Relaxed structures from a DFT study of the reaction SiH2CH3* → SiH2* + CH3* (decomposition of an adsorbed fragment; the group's CH3 moves to a surface Ge atom that is two bonds from its site, and its Si atom bonds to a surface Ge atom that is two bonds from its site) at the two atoms of one dimer (Ge-SiH2CH3 and Ge-H) on otherwise clean Ge(001)-2×1

They can include metastable forms and reference structures, such as a clean host or a free molecule. Learned potentials proposed many of the starting structures, and made any amorphous part.

A slab (CGe112H38Si), relaxed in r2SCAN+rVV10 with the first 64 atoms held:
152
Lattice="16.001 0 0 0 16.001 0 0 0 25" pbc="T T F"
H 2 0.829 6
H 6 0.829 6
H 10.001 0.829 6
H 14.001 0.829 6
H 2 3.171 6
H 6 3.171 6
H 10.001 3.171 6
H 14.001 3.171 6
H 2 4.829 6
H 6 4.829 6
H 10.001 4.829 6
H 14.001 4.829 6
H 2 7.171 6
H 6 7.171 6
H 10.001 7.171 6
H 14.001 7.171 6
H 2 8.83 6
H 6 8.83 6
H 10.001 8.83 6
H 14.001 8.83 6
H 2 11.172 6
H 6 11.172 6
H 10.001 11.172 6
H 14.001 11.172 6
H 2 12.83 6
H 6 12.83 6
H 10.001 12.83 6
H 14.001 12.83 6
H 2 15.172 6
H 6 15.172 6
H 10.001 15.172 6
H 14.001 15.172 6
Ge 2 2 7
Ge 6 2 7
Ge 10.001 2 7
Ge 14.001 2 7
Ge 2 6 7
Ge 6 6 7
Ge 10.001 6 7
Ge 14.001 6 7
Ge 2 10.001 7
Ge 6 10.001 7
Ge 10.001 10.001 7
Ge 14.001 10.001 7
Ge 2 14.001 7
Ge 6 14.001 7
Ge 10.001 14.001 7
Ge 14.001 14.001 7
Ge 0 2 8.414
Ge 4 2 8.414
Ge 8.001 2 8.414
Ge 12.001 2 8.414
Ge 0 6 8.414
Ge 4 6 8.414
Ge 8.001 6 8.414
Ge 12.001 6 8.414
Ge 0 10.001 8.414
Ge 4 10.001 8.414
Ge 8.001 10.001 8.414
Ge 12.001 10.001 8.414
Ge 0 14.001 8.414
Ge 4 14.001 8.414
Ge 8.001 14.001 8.414
Ge 12.001 14.001 8.414
Ge 4.015 0 9.827
Ge 7.94 0 9.825
Ge 12.012 0 9.827
Ge 15.937 0 9.824
Ge 4.061 3.999 9.821
Ge 7.988 3.997 9.82
Ge 12.062 3.999 9.824
Ge 15.982 4.001 9.825
Ge 4.011 8 9.823
Ge 7.952 8 9.819
Ge 12.02 8 9.821
Ge 15.933 8.001 9.823
Ge 4.061 12.001 9.821
Ge 7.988 12.004 9.82
Ge 12.061 12.003 9.825
Ge 15.982 12.002 9.825
Ge 1.968 0 11.147
Ge 2.03 4 11.14
Ge 10.027 4.001 11.141
Ge 1.965 7.999 11.141
Ge 9.98 7.999 11.143
Ge 2.029 12.003 11.14
Ge 10.026 11.999 11.142
Ge 9.967 -0.001 11.153
Ge 5.975 0 11.332
Ge 13.971 0.001 11.332
Ge 6.032 3.994 11.321
Ge 14.027 4.006 11.335
Ge 5.981 8 11.314
Ge 13.971 8.001 11.337
Ge 6.031 12.006 11.321
Ge 14.027 11.996 11.335
Ge 2.003 2.003 12.533
Ge 10.006 2.005 12.536
Ge 1.996 5.998 12.53
Ge 10.045 5.993 12.511
Ge 1.996 10.002 12.525
Ge 10.045 10.006 12.51
Ge 2.002 13.999 12.536
Ge 10.005 13.995 12.538
Ge 6.005 2.002 12.795
Ge 14.004 2.002 12.792
Ge 5.993 6.001 12.77
Ge 13.984 6 12.803
Ge 5.993 9.999 12.771
Ge 13.983 10.001 12.805
Ge 6.005 13.999 12.792
Ge 14.004 14 12.791
Ge 0.092 1.873 14.129
Ge 8.093 1.862 14.135
Ge 3.917 2.135 14.128
Ge 11.919 2.132 14.133
Ge 3.912 5.873 14.118
Ge 11.884 5.909 14.124
Ge 8.107 6.038 14.06
Ge 0.082 6.132 14.126
Ge 0.083 9.87 14.123
Ge 8.108 9.959 14.06
Ge 3.91 10.133 14.113
Ge 11.881 10.091 14.124
Ge 3.918 13.872 14.128
Ge 11.919 13.87 14.133
Ge 0.09 14.129 14.131
Ge 8.092 14.136 14.134
Ge 3.02 0.003 14.913
Ge 11.022 0 14.916
Ge 0.991 4.006 14.915
Ge 9.041 3.96 14.939
Ge 3.013 8.004 14.908
Ge 0.99 11.996 14.913
Ge 9.039 12.038 14.938
Ge 11.323 8 15.293
Ge 8.825 7.998 15.366
Ge 0.632 0.001 15.742
Ge 8.63 -0.001 15.744
Ge 3.385 4.007 15.741
Ge 11.424 4.02 15.736
Ge 0.623 8.002 15.742
Ge 3.384 11.997 15.738
Ge 11.422 11.982 15.736
H 5.557 7.266 16.694
H 5.647 9.035 16.741
H 11.795 8.001 16.761
C 5.917 8.12 17.274
Si 7.774 8.018 17.497
H 8.151 6.777 18.226
H 5.404 8.121 18.238
H 8.278 9.193 18.256

A slab (CGe112H38Si), relaxed in r2SCAN+rVV10 with the first 64 atoms held:
152
Lattice="16.001 0 0 0 16.001 0 0 0 25" pbc="T T F"
H 2 0.829 6
H 6 0.829 6
H 10.001 0.829 6
H 14.001 0.829 6
H 2 3.171 6
H 6 3.171 6
H 10.001 3.171 6
H 14.001 3.171 6
H 2 4.829 6
H 6 4.829 6
H 10.001 4.829 6
H 14.001 4.829 6
H 2 7.171 6
H 6 7.171 6
H 10.001 7.171 6
H 14.001 7.171 6
H 2 8.83 6
H 6 8.83 6
H 10.001 8.83 6
H 14.001 8.83 6
H 2 11.172 6
H 6 11.172 6
H 10.001 11.172 6
H 14.001 11.172 6
H 2 12.83 6
H 6 12.83 6
H 10.001 12.83 6
H 14.001 12.83 6
H 2 15.172 6
H 6 15.172 6
H 10.001 15.172 6
H 14.001 15.172 6
Ge 2 2 7
Ge 6 2 7
Ge 10.001 2 7
Ge 14.001 2 7
Ge 2 6 7
Ge 6 6 7
Ge 10.001 6 7
Ge 14.001 6 7
Ge 2 10.001 7
Ge 6 10.001 7
Ge 10.001 10.001 7
Ge 14.001 10.001 7
Ge 2 14.001 7
Ge 6 14.001 7
Ge 10.001 14.001 7
Ge 14.001 14.001 7
Ge 0 2 8.414
Ge 4 2 8.414
Ge 8.001 2 8.414
Ge 12.001 2 8.414
Ge 0 6 8.414
Ge 4 6 8.414
Ge 8.001 6 8.414
Ge 12.001 6 8.414
Ge 0 10.001 8.414
Ge 4 10.001 8.414
Ge 8.001 10.001 8.414
Ge 12.001 10.001 8.414
Ge 0 14.001 8.414
Ge 4 14.001 8.414
Ge 8.001 14.001 8.414
Ge 12.001 14.001 8.414
Ge 4.014 -0.001 9.826
Ge 7.939 0 9.825
Ge 12.011 0 9.827
Ge 15.936 0 9.823
Ge 4.06 3.999 9.821
Ge 7.988 3.997 9.819
Ge 12.063 3.998 9.823
Ge 15.984 4.001 9.827
Ge 4.011 8 9.824
Ge 7.952 8.001 9.82
Ge 12.022 8 9.82
Ge 15.936 8.001 9.826
Ge 4.059 12.002 9.821
Ge 7.987 12.004 9.82
Ge 12.063 12.003 9.824
Ge 15.983 12 9.827
Ge 1.967 -0.001 11.144
Ge 2.031 4.002 11.144
Ge 10.028 4 11.138
Ge 1.967 7.998 11.147
Ge 9.982 8.002 11.141
Ge 2.031 11.999 11.143
Ge 10.027 12.002 11.139
Ge 9.966 0 11.155
Ge 5.974 -0.001 11.332
Ge 13.97 0 11.332
Ge 6.03 3.993 11.319
Ge 14.027 4.007 11.335
Ge 5.979 8 11.314
Ge 13.972 8.001 11.338
Ge 6.029 12.007 11.32
Ge 14.027 11.994 11.336
Ge 2 2.001 12.529
Ge 10.007 2.006 12.537
Ge 2.005 5.999 12.54
Ge 10.05 5.993 12.506
Ge 2.002 10 12.535
Ge 10.047 10.009 12.507
Ge 2.001 13.999 12.534
Ge 10.006 13.996 12.54
Ge 6.003 2.001 12.793
Ge 14.003 2.002 12.791
Ge 5.989 5.998 12.768
Ge 13.985 6.001 12.805
Ge 5.988 10.002 12.769
Ge 13.983 10 12.808
Ge 6.003 13.999 12.793
Ge 14.003 13.999 12.79
Ge 8.107 6.039 14.045
Ge 8.105 9.969 14.048
Ge 0.091 1.872 14.127
Ge 8.09 1.863 14.135
Ge 3.913 2.13 14.124
Ge 11.92 2.132 14.135
Ge 3.921 5.87 14.136
Ge 11.883 5.912 14.125
Ge 0.083 6.131 14.128
Ge 0.084 9.869 14.127
Ge 3.916 10.133 14.131
Ge 11.879 10.092 14.126
Ge 3.915 13.868 14.128
Ge 11.92 13.87 14.135
Ge 0.089 14.127 14.13
Ge 8.089 14.138 14.136
Ge 3.016 -0.001 14.91
Ge 11.021 0 14.917
Ge 0.988 4.004 14.915
Ge 9.039 3.963 14.929
Ge 3.022 8.002 14.919
Ge 0.991 11.996 14.914
Ge 9.038 12.041 14.94
Ge 8.803 8.005 15.347
Ge 11.305 8 15.293
Ge 0.628 0 15.74
Ge 8.63 0.001 15.745
Ge 3.382 3.995 15.744
Ge 11.418 4.021 15.735
Ge 0.63 8 15.742
Ge 3.383 12.002 15.749
Ge 11.421 11.982 15.738
H 11.767 7.998 16.764
H 6.302 8.211 17.263
Si 7.753 7.944 17.477
H 7.55 5.488 17.68
C 8.01 6.276 18.281
H 8.307 9.042 18.314
H 9.073 6.051 18.38
H 7.558 6.247 19.275

A slab (CGe112H38Si), relaxed in r2SCAN+rVV10 with the first 64 atoms held:
152
Lattice="16.001 0 0 0 16.001 0 0 0 25" pbc="T T F"
H 2 0.829 6
H 6 0.829 6
H 10.001 0.829 6
H 14.001 0.829 6
H 2 3.171 6
H 6 3.171 6
H 10.001 3.171 6
H 14.001 3.171 6
H 2 4.829 6
H 6 4.829 6
H 10.001 4.829 6
H 14.001 4.829 6
H 2 7.171 6
H 6 7.171 6
H 10.001 7.171 6
H 14.001 7.171 6
H 2 8.83 6
H 6 8.83 6
H 10.001 8.83 6
H 14.001 8.83 6
H 2 11.172 6
H 6 11.172 6
H 10.001 11.172 6
H 14.001 11.172 6
H 2 12.83 6
H 6 12.83 6
H 10.001 12.83 6
H 14.001 12.83 6
H 2 15.172 6
H 6 15.172 6
H 10.001 15.172 6
H 14.001 15.172 6
Ge 2 2 7
Ge 6 2 7
Ge 10.001 2 7
Ge 14.001 2 7
Ge 2 6 7
Ge 6 6 7
Ge 10.001 6 7
Ge 14.001 6 7
Ge 2 10.001 7
Ge 6 10.001 7
Ge 10.001 10.001 7
Ge 14.001 10.001 7
Ge 2 14.001 7
Ge 6 14.001 7
Ge 10.001 14.001 7
Ge 14.001 14.001 7
Ge 0 2 8.414
Ge 4 2 8.414
Ge 8.001 2 8.414
Ge 12.001 2 8.414
Ge 0 6 8.414
Ge 4 6 8.414
Ge 8.001 6 8.414
Ge 12.001 6 8.414
Ge 0 10.001 8.414
Ge 4 10.001 8.414
Ge 8.001 10.001 8.414
Ge 12.001 10.001 8.414
Ge 0 14.001 8.414
Ge 4 14.001 8.414
Ge 8.001 14.001 8.414
Ge 12.001 14.001 8.414
Ge 4.033 0 9.832
Ge 7.97 0 9.834
Ge 12.042 0 9.817
Ge 15.955 0 9.819
Ge 4.049 4.001 9.817
Ge 7.962 3.999 9.817
Ge 12.035 3.996 9.828
Ge 15.972 4 9.832
Ge 4.035 8 9.832
Ge 7.961 8.001 9.828
Ge 12.03 8 9.812
Ge 15.955 8 9.815
Ge 4.049 12 9.817
Ge 7.963 12.002 9.816
Ge 12.035 12.004 9.827
Ge 15.972 12.003 9.831
Ge 1.981 0.002 11.144
Ge 2.022 4.002 11.145
Ge 9.991 4 11.143
Ge 1.98 8.001 11.14
Ge 10.008 7.999 11.142
Ge 2.021 12.003 11.145
Ge 9.992 12 11.142
Ge 10.02 0 11.152
Ge 6 0 11.34
Ge 13.996 0.001 11.325
Ge 6.006 4.006 11.322
Ge 14.001 3.995 11.334
Ge 5.998 8.001 11.344
Ge 13.989 8 11.308
Ge 6.006 11.994 11.321
Ge 14.001 12.007 11.334
Ge 1.998 2.002 12.534
Ge 9.996 2.003 12.54
Ge 1.997 6.003 12.533
Ge 9.962 5.994 12.511
Ge 1.998 10.001 12.528
Ge 9.964 10.006 12.509
Ge 1.999 14.004 12.535
Ge 9.995 13.997 12.536
Ge 5.997 2.008 12.788
Ge 13.997 1.997 12.798
Ge 6.018 5.995 12.8
Ge 14.01 6.006 12.777
Ge 6.017 10.006 12.8
Ge 14.011 9.995 12.776
Ge 5.998 13.993 12.787
Ge 13.996 14.005 12.797
Ge 0.087 1.866 14.13
Ge 11.908 1.857 14.14
Ge 3.912 2.132 14.127
Ge 8.078 2.135 14.131
Ge 3.917 5.871 14.117
Ge 8.12 5.918 14.116
Ge 11.894 6.029 14.07
Ge 0.087 6.132 14.132
Ge 0.089 9.866 14.13
Ge 11.895 9.972 14.069
Ge 3.914 10.129 14.113
Ge 8.121 10.079 14.111
Ge 3.915 13.867 14.128
Ge 8.08 13.868 14.129
Ge 0.085 14.133 14.129
Ge 11.905 14.145 14.137
Ge 3.02 -0.002 14.915
Ge 8.972 0.001 14.918
Ge 0.983 3.998 14.916
Ge 10.95 3.953 14.94
Ge 3.02 8 14.912
Ge 0.982 12 14.913
Ge 10.951 12.048 14.938
Ge 8.656 8 15.325
Ge 11.151 8.001 15.337
Ge 3.375 4.007 15.737
Ge 8.568 4.023 15.731
Ge 3.373 11.992 15.736
Ge 8.569 11.975 15.726
Ge 0.628 15.999 15.744
Ge 11.364 0 15.753
Ge 0.626 7.999 15.75
H 11.749 8.001 16.754
H 5.529 7.225 16.933
H 5.601 8.996 16.86
C 5.916 8.118 17.431
Si 7.787 8.043 17.537
H 8.322 9.236 18.246
H 8.225 6.826 18.27
H 5.469 8.179 18.425

A slab (CGe112H38Si), relaxed in r2SCAN+rVV10 with the first 64 atoms held:
152
Lattice="16.001 0 0 0 16.001 0 0 0 25" pbc="T T F"
H 2 0.829 6
H 6 0.829 6
H 10.001 0.829 6
H 14.001 0.829 6
H 2 3.171 6
H 6 3.171 6
H 10.001 3.171 6
H 14.001 3.171 6
H 2 4.829 6
H 6 4.829 6
H 10.001 4.829 6
H 14.001 4.829 6
H 2 7.171 6
H 6 7.171 6
H 10.001 7.171 6
H 14.001 7.171 6
H 2 8.83 6
H 6 8.83 6
H 10.001 8.83 6
H 14.001 8.83 6
H 2 11.172 6
H 6 11.172 6
H 10.001 11.172 6
H 14.001 11.172 6
H 2 12.83 6
H 6 12.83 6
H 10.001 12.83 6
H 14.001 12.83 6
H 2 15.172 6
H 6 15.172 6
H 10.001 15.172 6
H 14.001 15.172 6
Ge 2 2 7
Ge 6 2 7
Ge 10.001 2 7
Ge 14.001 2 7
Ge 2 6 7
Ge 6 6 7
Ge 10.001 6 7
Ge 14.001 6 7
Ge 2 10.001 7
Ge 6 10.001 7
Ge 10.001 10.001 7
Ge 14.001 10.001 7
Ge 2 14.001 7
Ge 6 14.001 7
Ge 10.001 14.001 7
Ge 14.001 14.001 7
Ge 0 2 8.414
Ge 4 2 8.414
Ge 8.001 2 8.414
Ge 12.001 2 8.414
Ge 0 6 8.414
Ge 4 6 8.414
Ge 8.001 6 8.414
Ge 12.001 6 8.414
Ge 0 10.001 8.414
Ge 4 10.001 8.414
Ge 8.001 10.001 8.414
Ge 12.001 10.001 8.414
Ge 0 14.001 8.414
Ge 4 14.001 8.414
Ge 8.001 14.001 8.414
Ge 12.001 14.001 8.414
Ge 4.032 -0.001 9.831
Ge 7.969 0 9.833
Ge 12.043 0 9.816
Ge 15.955 0 9.818
Ge 4.048 4.001 9.817
Ge 7.962 3.999 9.817
Ge 12.035 3.997 9.828
Ge 15.973 4 9.832
Ge 4.034 8 9.833
Ge 7.959 8.001 9.829
Ge 12.03 8.001 9.812
Ge 15.956 8 9.816
Ge 4.048 12 9.817
Ge 7.962 12.002 9.816
Ge 12.034 12.004 9.828
Ge 15.972 12.002 9.832
Ge 1.98 0 11.143
Ge 10.02 -0.001 11.149
Ge 2.022 4.003 11.147
Ge 9.992 4.002 11.142
Ge 1.98 8 11.144
Ge 10.007 8.001 11.141
Ge 2.021 11.999 11.146
Ge 9.99 11.999 11.142
Ge 5.998 -0.001 11.339
Ge 13.996 0 11.323
Ge 6.005 4.008 11.322
Ge 14.001 3.996 11.334
Ge 5.997 8.001 11.347
Ge 13.988 8.001 11.308
Ge 6.004 11.994 11.321
Ge 14.001 12.006 11.334
Ge 1.998 2 12.533
Ge 9.995 2.002 12.533
Ge 2.002 6.003 12.538
Ge 9.963 5.996 12.511
Ge 1.999 9.998 12.536
Ge 9.96 10.005 12.512
Ge 1.997 14.002 12.534
Ge 9.994 13.998 12.535
Ge 5.993 2.007 12.784
Ge 13.998 1.996 12.795
Ge 6.016 5.994 12.803
Ge 14.01 6.007 12.777
Ge 6.015 10.008 12.801
Ge 14.009 9.995 12.776
Ge 5.995 13.993 12.786
Ge 13.996 14.006 12.795
Ge 0.086 1.867 14.129
Ge 11.908 1.855 14.134
Ge 3.911 2.134 14.128
Ge 8.077 2.122 14.121
Ge 3.92 5.872 14.129
Ge 8.12 5.919 14.114
Ge 11.894 6.033 14.071
Ge 0.086 6.134 14.133
Ge 0.086 9.866 14.132
Ge 11.893 9.972 14.068
Ge 3.917 10.132 14.125
Ge 8.116 10.078 14.117
Ge 3.912 13.87 14.126
Ge 8.078 13.863 14.127
Ge 0.084 14.134 14.128
Ge 11.906 14.146 14.134
Ge 3.018 0.001 14.913
Ge 0.981 4 14.915
Ge 10.953 3.952 14.931
Ge 3.023 8.002 14.92
Ge 0.978 12.001 14.913
Ge 10.948 12.05 14.933
Ge 8.971 15.994 14.916
Ge 8.641 7.997 15.332
Ge 11.141 8.004 15.335
Ge 0.627 -0.001 15.744
Ge 11.364 0 15.749
Ge 3.372 4.005 15.742
Ge 8.57 4.011 15.711
Ge 0.626 8 15.749
Ge 3.368 12 15.738
Ge 8.569 11.976 15.729
H 11.745 8.005 16.752
H 6.384 7.721 17.511
Si 7.844 8.013 17.578
H 8.01 9.391 18.112
H 8.563 5.756 18.306
C 8.72 6.772 18.669
H 9.795 6.963 18.692
H 8.342 6.835 19.692

A slab (CGe112H38Si), relaxed in r2SCAN+rVV10 with the first 64 atoms held:
152
Lattice="16.001 0 0 0 16.001 0 0 0 25" pbc="T T F"
H 2 0.829 6
H 6 0.829 6
H 10.001 0.829 6
H 14.001 0.829 6
H 2 3.171 6
H 6 3.171 6
H 10.001 3.171 6
H 14.001 3.171 6
H 2 4.829 6
H 6 4.829 6
H 10.001 4.829 6
H 14.001 4.829 6
H 2 7.171 6
H 6 7.171 6
H 10.001 7.171 6
H 14.001 7.171 6
H 2 8.83 6
H 6 8.83 6
H 10.001 8.83 6
H 14.001 8.83 6
H 2 11.172 6
H 6 11.172 6
H 10.001 11.172 6
H 14.001 11.172 6
H 2 12.83 6
H 6 12.83 6
H 10.001 12.83 6
H 14.001 12.83 6
H 2 15.172 6
H 6 15.172 6
H 10.001 15.172 6
H 14.001 15.172 6
Ge 2 2 7
Ge 6 2 7
Ge 10.001 2 7
Ge 14.001 2 7
Ge 2 6 7
Ge 6 6 7
Ge 10.001 6 7
Ge 14.001 6 7
Ge 2 10.001 7
Ge 6 10.001 7
Ge 10.001 10.001 7
Ge 14.001 10.001 7
Ge 2 14.001 7
Ge 6 14.001 7
Ge 10.001 14.001 7
Ge 14.001 14.001 7
Ge 0 2 8.414
Ge 4 2 8.414
Ge 8.001 2 8.414
Ge 12.001 2 8.414
Ge 0 6 8.414
Ge 4 6 8.414
Ge 8.001 6 8.414
Ge 12.001 6 8.414
Ge 0 10.001 8.414
Ge 4 10.001 8.414
Ge 8.001 10.001 8.414
Ge 12.001 10.001 8.414
Ge 0 14.001 8.414
Ge 4 14.001 8.414
Ge 8.001 14.001 8.414
Ge 12.001 14.001 8.414
Ge 4.032 0 9.831
Ge 7.969 0.001 9.833
Ge 12.043 0.001 9.816
Ge 15.955 0 9.818
Ge 4.048 4.001 9.817
Ge 7.962 3.999 9.817
Ge 12.036 3.996 9.827
Ge 15.973 4 9.833
Ge 4.034 8 9.833
Ge 7.959 8.001 9.828
Ge 12.03 8.001 9.812
Ge 15.956 8 9.816
Ge 4.048 12 9.818
Ge 7.962 12.002 9.817
Ge 12.034 12.003 9.829
Ge 15.972 12.002 9.832
Ge 1.981 0 11.144
Ge 10.021 -0.001 11.148
Ge 2.022 4.002 11.147
Ge 9.993 3.999 11.14
Ge 1.98 8 11.143
Ge 10.007 8.001 11.14
Ge 2.021 12.001 11.146
Ge 9.99 11.995 11.145
Ge 5.999 0.001 11.339
Ge 13.997 0.001 11.323
Ge 6.005 4.007 11.321
Ge 14.002 3.996 11.335
Ge 5.997 8.001 11.346
Ge 13.989 8.001 11.308
Ge 6.005 11.994 11.322
Ge 14 12.007 11.334
Ge 1.998 2 12.534
Ge 9.995 2.001 12.536
Ge 2.002 6.003 12.538
Ge 9.966 5.995 12.505
Ge 1.997 9.999 12.534
Ge 9.956 10.001 12.517
Ge 1.999 14.002 12.535
Ge 9.998 13.997 12.531
Ge 5.994 2.009 12.786
Ge 13.998 1.997 12.796
Ge 6.017 5.995 12.8
Ge 14.009 6.008 12.777
Ge 6.014 10.007 12.803
Ge 14.009 9.995 12.777
Ge 5.995 13.994 12.785
Ge 13.998 14.007 12.795
Ge 0.086 1.867 14.13
Ge 11.909 1.859 14.135
Ge 3.911 2.134 14.127
Ge 8.076 2.136 14.128
Ge 3.922 5.871 14.127
Ge 8.123 5.924 14.103
Ge 11.892 6.034 14.071
Ge 0.086 6.132 14.132
Ge 0.086 9.867 14.133
Ge 11.892 9.969 14.071
Ge 3.914 10.131 14.122
Ge 8.112 10.085 14.126
Ge 3.913 13.869 14.129
Ge 8.082 13.877 14.12
Ge 0.086 14.134 14.13
Ge 11.908 14.15 14.133
Ge 3.02 0.001 14.914
Ge 8.973 0.007 14.914
Ge 0.982 3.999 14.915
Ge 10.951 3.955 14.932
Ge 3.023 8 14.917
Ge 0.98 12.001 14.915
Ge 10.955 12.053 14.928
Ge 8.639 7.999 15.331
Ge 11.138 8.004 15.338
Ge 0.629 -0.001 15.746
Ge 11.365 0.003 15.749
Ge 3.372 4.005 15.741
Ge 8.57 4.029 15.719
Ge 0.627 7.999 15.747
Ge 3.371 11.997 15.74
Ge 8.579 11.994 15.719
H 11.739 8.003 16.756
H 6.365 7.455 17.426
Si 7.812 7.792 17.556
H 8.493 6.622 18.174
H 7.509 10.174 18.172
C 8.039 9.323 18.603
H 9.094 9.592 18.681
H 7.654 9.153 19.611

A slab (CGe112H38Si), relaxed in r2SCAN+rVV10 with the first 64 atoms held:
152
Lattice="16.001 0 0 0 16.001 0 0 0 25" pbc="T T F"
H 2 0.829 6
H 6 0.829 6
H 10.001 0.829 6
H 14.001 0.829 6
H 2 3.171 6
H 6 3.171 6
H 10.001 3.171 6
H 14.001 3.171 6
H 2 4.829 6
H 6 4.829 6
H 10.001 4.829 6
H 14.001 4.829 6
H 2 7.171 6
H 6 7.171 6
H 10.001 7.171 6
H 14.001 7.171 6
H 2 8.83 6
H 6 8.83 6
H 10.001 8.83 6
H 14.001 8.83 6
H 2 11.172 6
H 6 11.172 6
H 10.001 11.172 6
H 14.001 11.172 6
H 2 12.83 6
H 6 12.83 6
H 10.001 12.83 6
H 14.001 12.83 6
H 2 15.172 6
H 6 15.172 6
H 10.001 15.172 6
H 14.001 15.172 6
Ge 2 2 7
Ge 6 2 7
Ge 10.001 2 7
Ge 14.001 2 7
Ge 2 6 7
Ge 6 6 7
Ge 10.001 6 7
Ge 14.001 6 7
Ge 2 10.001 7
Ge 6 10.001 7
Ge 10.001 10.001 7
Ge 14.001 10.001 7
Ge 2 14.001 7
Ge 6 14.001 7
Ge 10.001 14.001 7
Ge 14.001 14.001 7
Ge 0 2 8.414
Ge 4 2 8.414
Ge 8.001 2 8.414
Ge 12.001 2 8.414
Ge 0 6 8.414
Ge 4 6 8.414
Ge 8.001 6 8.414
Ge 12.001 6 8.414
Ge 0 10.001 8.414
Ge 4 10.001 8.414
Ge 8.001 10.001 8.414
Ge 12.001 10.001 8.414
Ge 0 14.001 8.414
Ge 4 14.001 8.414
Ge 8.001 14.001 8.414
Ge 12.001 14.001 8.414
Ge 4.027 0.005 9.847
Ge 7.95 0.004 9.837
Ge 11.982 0.007 9.846
Ge 15.923 0.002 9.831
Ge 4.055 3.997 9.822
Ge 7.994 3.992 9.814
Ge 12.06 3.981 9.799
Ge 15.977 3.999 9.825
Ge 4.045 8.007 9.805
Ge 7.97 8.003 9.815
Ge 12.035 8.019 9.797
Ge 15.952 8.002 9.818
Ge 4.059 11.993 9.838
Ge 7.984 12.001 9.822
Ge 12.016 11.995 9.836
Ge 15.959 11.999 9.83
Ge 10.045 3.948 11.114
Ge 2 7.999 11.111
Ge 10.015 8.029 11.115
Ge 2.005 12.007 11.149
Ge 1.958 0.004 11.151
Ge 9.95 0.037 11.216
Ge 2.016 4 11.152
Ge 9.989 11.98 11.193
Ge 13.953 0.008 11.342
Ge 6.027 3.972 11.303
Ge 14.016 3.98 11.31
Ge 5.997 8.008 11.306
Ge 13.985 8.003 11.309
Ge 6.042 12.002 11.341
Ge 13.991 12.009 11.33
Ge 5.995 0.021 11.364
Ge 10.157 5.987 12.357
Ge 2.112 6.028 12.522
Ge 2.07 9.979 12.51
Ge 2 2.003 12.555
Ge 9.936 2.04 12.634
Ge 9.979 9.972 12.585
Ge 2.004 14.004 12.553
Ge 9.993 13.998 12.552
Ge 6.029 5.984 12.703
Ge 13.924 5.991 12.739
Ge 13.941 2.008 12.813
Ge 6.028 9.994 12.8
Ge 13.892 9.998 12.774
Ge 6.032 14.004 12.805
Ge 13.959 14.003 12.802
Ge 6.067 2.024 12.851
Ge 8.228 5.966 13.742
Ge 0.043 5.937 14.026
Ge 0.027 10.029 14.044
Ge 0.051 1.842 14.131
Ge 3.94 2.128 14.125
Ge 3.99 5.891 14.116
Ge 11.869 5.872 14.099
Ge 3.932 10.107 14.107
Ge 3.936 13.887 14.13
Ge 0.058 14.153 14.131
Ge 11.876 2.195 14.193
Ge 8.07 9.876 14.231
Ge 11.828 10.066 14.178
Ge 11.883 13.891 14.162
Ge 8.103 14.153 14.169
Ge 8.108 2.042 14.308
Ge 3.027 0.01 14.929
Ge 10.995 0.046 14.927
Ge 1.099 3.904 14.91
Ge 0.992 7.977 14.896
Ge 1.079 12.076 14.904
Ge 9.024 12.024 14.987
Ge 11.28 7.934 15.287
Ge 3.483 7.997 15.29
Ge 8.853 4.235 15.369
Ge 8.782 7.727 15.356
Ge 3.465 4.014 15.73
Ge 3.444 11.989 15.721
Ge 0.629 15.998 15.746
Ge 8.634 0.037 15.775
Ge 11.398 4.089 15.801
Ge 11.411 11.992 15.76
H 6.452 6.018 16.698
H 11.786 7.903 16.744
Si 7.938 5.97 16.854
C 3.833 8.025 17.224
H 4.909 8.132 17.369
H 3.503 7.092 17.678
H 3.323 8.869 17.686
H 8.233 6.031 18.317
